First-principles data

Formula & Space group & Case & Functional & Density of states within about 0.2 eV of the Fermi energy [states/eV per atom] \\
\hline
Co$_{2}$RuSi$_{6}$ & P$\bar{3}$m1 & +2% (11$\bar{2}$0) biaxial strain, out-of-plane dimension fixed & optB88-vdW & 0.383 \\
Al$_{3}$Zn$_{2}$Ni$_{5}$ & P4/mmm & - & DFT (LDA) & 0.484 \\